Calculated properties

Q: What does PBEsol+DMFT at 600 K with a fixed double counting, paramagnetic give for MnCoSi2 (P21) (double counting: fixed, kelvin: 600)?
A: The DMFT gap in the paramagnetic phase is 0.0 eV, the m*/m_band (DMFT) is 1.6, the Sommerfeld constant per formula unit calculated within DMFT is 11.0 mJ/(mol K²), the largest dynamically screened local magnetic moment along a single axis in the paramagnetic phase (DMFT) is 0.6 μB and the highest DMFT-calculated instantaneous local moment along the quantization axis is 1.92 μB.

Q: What does r2SCAN+U give for Fe2O3 (ferric oxide) (R3m)?
A: The E_form is -1.64 eV atom⁻¹.
When Fe2O3 (R-3c) is measured, the formation enthalpy is -823 kJ/mol (298 K).

Task: estimate the r2SCAN+rVV10 result for Lu6PtI10 (P-1).
Answer: magnetization M 0.00 μ_B/atom

Q: What does HSE give for Ta2O3Cl4 (C2/m)?
A: The calculated minimum direct band gap is 4.30 eV.

Q: What does r²SCAN give for hexagonal rubidium hexafluorogermanate (P63mc)?
A: The crystallographic density Dx is 4.05 g/cm³, the decomposition energy (negative if stable) is -63 meV/atom and the cohesive energy (E_coh) is 4.19 eV atom⁻¹.

Task: estimate the PBEsol+DMFT at 600 K with U = 4.3 eV, paramagnetic result for SrCrCl4 (I4/mcm) (u: 4.3, double counting: following, kelvin: 600).
Answer: DMFT gap in the paramagnetic phase 2.1 eV, largest dynamically screened local magnetic moment along a single axis in the paramagnetic phase (DMFT) 4.0 μB and highest DMFT-calculated instantaneous local moment along the quantization axis 4.03 μB

Q: What does r2SCAN+U give for MgPa2O6 (Immm)?
A: The volume per atom is 12.3 Å3/atom.

Task: estimate the r²SCAN result for Rb2PO3F (rubidium monofluorophosphate) (Pnma).
Answer: E_form -2.60 eV atom⁻¹

Task: estimate the HSE result for LaPtSb (F-43m).
Answer: magnetization M 0.00 μ_B/atom

Task: estimate the GGA-PBE result for K2PtH6 (potassium hexahydridoplatinate) (Fm-3m).
Answer: E_form -0.41 eV atom⁻¹

Q: What does HSE give for Rb2NaYbF6 (Fm-3m)?
A: The calculated energy gap is 6.75 eV.

Task: estimate the r2SCAN+U result for Ag2CrF6 (P42/mnm).
Answer: volume per atom 14.1 Å3/atom